Simulation summary

MS-B86bl gives Bi2GeSe2Te2 [R-3m] (under an applied pressure of 4 GPa) a theoretical band gap of 0.0 eV.
HSE06+D3(BJ) gives C2HI5 [Pnma] (at 1.5 GPa) a theoretical band gap of 2.0 eV.
LDA gives GeLaPt2Sb [P4/nmm] a theoretical band gap of 0.0 eV.
HSE06 predicts that Zr2PtS2Se4 [P3m1] has a theoretical band gap of 0.8 eV.
In experiments on unstrained IrSn2 (Fm-3m), the band gap is 0 eV (a metal, no gap). HSE06 gives the Ir-Sn compound IrSn2 [Fm-3m] (+0.75% equibiaxial strain in (110)) a theoretical band gap of 0.0 eV.
r2SCAN+D3(BJ) gives C10H8BCl2N2 [P-1] (under an applied pressure of 2 GPa) (remark: doubtful: the cell isn't fully relaxed) a theoretical band gap of 0.1 eV.
LDA+U predicts that YUO4 (yttrium uranium oxide) [I4_1/amd] has a theoretical band gap of 1.0 eV.
r2SCAN predicts that CsPo [Pbam] has a theoretical band gap of 1.0 eV.
HSE06 predicts that the Ti-Ta-Co compound TiTa4Co5 [P4/mmm] has a theoretical band gap of 0.0 eV.
GW (G₀W₀@r2SCAN) gives C14H12O8S4 [P-1] (+3.6% [100] uniaxial strain, lateral dimensions fixed) a theoretical band gap of 3.1 eV.
mBEEF predicts that InMnGaCl6 (indium manganese gallium chloride) [P312] (treated as non-magnetic) has a theoretical band gap of 0.0 eV.
mTASK predicts that Al7PAs2Sb4 [R3m] (at 6 GPa) has a theoretical band gap of 1.4 eV.
LAK gives OsRuFe2P4 (osmium ruthenium iron phosphide) [Pm] a theoretical band gap of 0.0 eV.
HSE06+D3 predicts that Al2C6Cl10N2S4 [P-1] (uniaxially strained by -1% along [001]) has a theoretical band gap of 1.5 eV.
HSE12 predicts that Fe14AlPb [Cmmm] has a theoretical band gap of 0.0 eV.
HSEsol predicts that AsInSeZn [R3m] (+4.5% equibiaxial strain in (0001)) has a theoretical band gap of 0.7 eV.